Computed values

According to SevenNet-l3i5 (machine-learned potential), neutral V_O (next to 2 Ti) in BaTiO3 (BTO) [No. 6] (30-site supercell, all Δμ = 0 relative to the elemental phases) (remark: doubtful: the cell, or its vacuum, may be too small for this result) has a formation energy of 5.2 eV.

According to PBEsol, CoPd3(11-20) surface [No. 166] (5.4 Å thick film) has a magnetic moment of 0.8 μB/atom.

At the rev-vdW-DF2 level, Mg substituting for Ru in RuB2 [Pmmn] (1 in 8) shows a density of states within about 0.4 eV of the Fermi level of 0.263 states/eV per atom.

According to PET-OMat-S (machine-learned potential), Ti4C2GeSn [P-6m2] (remark: without LO-TO splitting) has a highest zone-center phonon of 615 cm-1.

At the HSE06 level, the (101) face of InBi (indium bismuthide) [No. 129] (3.5 Å thick film) (remark: doubtful: it includes the strain energy of another functional's geometry) shows a surface energy of 0.4 J/m2.

At the HSE12 level, Pt3Al2(0001) surface [No. 194] (13.0 Å thick film) shows a calculated band gap of 0.0 eV.

According to vdW-DF2, neutral V_Ga (site 1 of 4) in Mg2Ga9Al [No. 123] (calculated in a cell of 24 atoms) has a density of states within about 0.4 eV of the Fermi level of 0.394 states/eV per atom.

At the r2SCAN+D4 level, neutral V_Hg (site 4 of 5) in Hg5ZnTe6 [No. 156] (calculated in a cell of 48 atoms) shows a calculated gap between filled and empty levels of 0.000 eV.

At the HSE06 level, YNbIr2Sb2 [No. 31] (remark: doubtful: it includes the strain energy of another functional's geometry) shows a formation energy of -1.0 eV/atom.

According to evGW@r2SCAN, LiCu2TaSe2S2 [No. 3] has a calculated band gap of 3.1 eV.

According to B1WC, Be3ZnTe3S [R3m] has a volume of 21 Å³/atom.

According to r2SCAN+rVV10, a neutral H interstitial in Rh [Fm-3m] (27-atom cell) has a density of states within about 0.4 eV of the Fermi level of 1.324 states/eV per atom.

At the HSE12s level, a 2D slab of In5Ga3Te4Se4 [No. 8] (number of layers: 2) shows a calculated smallest direct gap of 1.379 eV.

According to PBEsol, K2NiF4-type dicalcium silicate(001) surface [No. 139] (11.6 Å thick film) has an electron affinity of 0.9 eV.

At the LDA level, a (010) film of Pt2B (about 8 Å thick, with Ni for the outermost Pt) shows a density of states within about 0.2 eV of the Fermi level of 0.505 states/eV per atom.

According to r²SCAN, a potassium atom occupying a titanium lattice site in tetragonal strontium titanate [I4/mcm] (1 out of 8) has a substitution energy of 14.2 eV.